Calculated properties

When Li<sub>4</sub>ZnCd<sub>3</sub>P<sub>4</sub> in P-43m is calculated with DFT-PBE, the speed of sound (longitudinal, polycrystalline) is 5.087 km s⁻¹, the transverse sound velocity v<sub>t</sub> of the polycrystalline aggregate is 3.055 km s⁻¹ and the elastic Debye temperature θ<sub>D</sub> is 381.5 K.